Simulation summary

Q: What does r²SCAN give for P on Si's site near the interface of nitrided SiO2 on the polar faces of 4H-SiC (3.3 Å into 4H-SiC from interface 1, Si face (0001) of 4H-SiC against nitrided SiO2) (remark: one site in one model; a metastable level in HSE06; the same calculation in HSE06 missed its lab check)?
A: The +1/0 trap level above the valence band edge of 4H-SiC is 2.59 eV and the 0/-1 trap level above the valence band edge of 4H-SiC is 2.55 eV.